Computed values

r2SCAN+rVV10 run on Th4GeAsSe2 [P2/m] finished: zz component of the Ge electric-field-gradient tensor in its principal axis system = 1.13 ×10²¹ V/m², Ge-site field-gradient asymmetry parameter = 0.49, modulus of the germanium nuclear quadrupole coupling e²Qq/h = 5.37 MHz, highest zero-field quadrupole resonance frequency of the Ge nuclei = 0.878 MHz, zz component of the As electric-field-gradient tensor in its principal axis system = 1.26 ×10²¹ V/m², As-site field-gradient asymmetry parameter = 0.60
r2SCAN run on Ni2Al9 [P2_1/c] finished: C11 = 223 GPa, C12 = 68.3 GPa, C13 = 47.7 GPa, C22 = 197 GPa, C23 = 78.3 GPa, C33 = 200 GPa
r2SCAN+rVV10 run on K2Cu2TiTe4 [C222] finished: Te 5s orbital occupancy per atom = 1.8, barycentre of the filled part of the Te 5s band referenced to the valence band edge E_v = -11.14 eV, Te 5p orbital occupancy per atom = 4.8, barycentre of the filled part of the Te 5p band referenced to the valence band edge E_v = -2.67 eV
r2SCAN run on Ba2Mg6Zn [C2/m] finished: barium 5d density of states at the Fermi energy per eV per barium atom = 1.12, zinc 3d density of states at the Fermi energy per eV per zinc atom = 0.004
HSE06 run on BaDy2NiO5 [Immm] (remark: 4f levels left out) finished: calculated E_g^dir = 3.85 eV
r2SCAN run on CaPt2Al [Pmmn] finished: C44 = 15.4 GPa, C55 = 18.6 GPa, C66 = 47.7 GPa
r2SCAN+rVV10 run on Rb3KIn2Br6 [C2/m] finished: volume = 38 Å³/atom
r2SCAN run on Y2FeRhGa4 [Amm2] finished: B_0 = 102 GPa